DFT (PBEsol) predicts that silicon-XII has an energy relative to the diamond structure of 114.8 meV/atom.
DFT-LDA predicts that BC8 tin (remark: doubtful: it includes the strain energy of another functional's geometry) has an energy relative to the diamond structure of 63.49 meV/atom.